DFT results

[DFT (PBE)] rutile SnO2 (space group P42/mnm), (100) surface, 7.2 Å film: γ_surf = 1.1 J m-2
[DFT (PBE)] lonsdaleite (C): calculated widest band gap in the vicinity of the Fermi level = 3.310 eV, calculated electronic gap between occupied and empty levels = 3.310 eV; vs experiment: C (phase not stated): band gap 5.5 eV (293 K, insulating carbon)
[DFT (PBEsol)] K₂TaNbO₆ (space group #6), neutral O monovacancy (site 3 of 5), 30-atom cell (remark: doubtful: the moment doesn't fit the electron count, so bands are partly filled on this k-mesh): total spin moment per cell = 0.653 Bohr magnetons, max. atomic spin moment m_s = 0.192 Bohr magnetons
[DFT (PBEsol)] InScO₃ (space group #12), (001) surface plane, 13.1 Å film: electron affinity χ = 3.8 eV
[DFT (PBE)] TiNbO₄ (space group #65), (010) surface plane, 10.1 Å film: work function = 4.4 eV
[DFT (PBE)] SnSiGe₂ (space group #160), (112̄0) surface plane, 4.2 Å film, hydrogen-capped: centre-to-centre vertical distance between the film's highest and lowest atoms other than hydrogen = 2.173 angstrom, minimum pair distance r_min (H atoms omitted) = 2.411 angstrom
[DFT (PBEsol)] Be₃ZnO₄ (space group #121), neutral Zn antisite on the Be site (site 2 of 2), under +0.5% of biaxial strain in the (001) plane, 32-atom cell: calculated widest band gap in the vicinity of the Fermi level = 3.965 eV, calculated electronic gap between occupied and empty levels = 3.965 eV
[DFT (PBEsol)] Hf₆ZrInN₈ (space group #139), neutral Hf monovacancy, 32-atom cell: density of states within about 0.4 eV of the Fermi energy = 0.245 states/eV per atom
[DFT (LDA)] TiSiO₄ (space group #65), (010) surface plane, 6.2 Å film: γ_surf = 1.1 J m-2
[DFT (PBE)] SnSeS (space group #74), (110) surface plane, 13.5 Å film: electron affinity χ = 5.3 eV
[DFT (LDA)] H₄CdZnO₄ (space group #10): harmonic mean of the directional hole effective masses = 1.178 m₀
[DFT (PBE)] Ga₃Al₂P₅ (space group #160), (112̄0) surface plane, 3.9 Å film: electron affinity χ = 3.7 eV